Calculated properties

| Formula | Space group | Method | Result |
|---|---|---|---|
| Br6 Li2 Mn1 | R-3 | DFT-HSE06 | max. abs. magnetic moment per Mn atom (within atomic spheres) 3.58 Bohr magnetons |
| Cl7 Cs4 U1 | C2/m | DFT-HSE06 | max. abs. magnetic moment per U atom (within atomic spheres) 2.70 Bohr magnetons |
| Ag1 F5 Tl1 | Immm | DFT-HSE06 | max. abs. magnetic moment per Ag atom (within atomic spheres) 0.59 Bohr magnetons |
| Nb3 Se6 Ti1 | P6_322 | DFT-HSE06 | max. abs. magnetic moment per Ti atom (within atomic spheres) 0.86 Bohr magnetons |
| Rb3Ce2CdS6 | C2/m | DFT-HSE06 | max. abs. magnetic moment per Ce atom (within atomic spheres) 0.63 Bohr magnetons |
| Cu1 F12 K4 Mg3 | Im-3m | DFT-HSE06 | max. abs. magnetic moment per Cu atom (within atomic spheres) 0.85 Bohr magnetons |
| Ag1 Cl8 Fe2 K1 | P-3m1 | DFT-HSE06 | max. abs. magnetic moment per Fe atom (within atomic spheres) 3.91 Bohr magnetons; max. abs. magnetic moment per Cl atom (within atomic spheres) 0.17 Bohr magnetons |
| Zr3BrCl7 | P3m1 | DFT-HSE06 | max. abs. magnetic moment per Zr atom (within atomic spheres) 0.34 Bohr magnetons |